First-principles data

With HSE06 (partly with r2SCAN force constants) + T-matrix and Boltzmann transport, we obtain for an In atom occupying a C lattice site (InC) in 3C-SiC (charge state +1, 2 unpaired electrons, free-carrier scattering neglected, defect concentration 1 × 10²⁰ cm⁻³) (remark: the same calculation in r2SCAN missed its lab check on dopants that give free carriers; the defect's scattering is probably a little low; leaves out scattering by the defect's spin or reorientation; may not be converged in the phonon mesh; rough, as its electronic state depends on the k-points) a relative reduction in κ_ph (300 K) of 74 % and an additional thermal resistivity at room temperature of 5.3 m K/kW.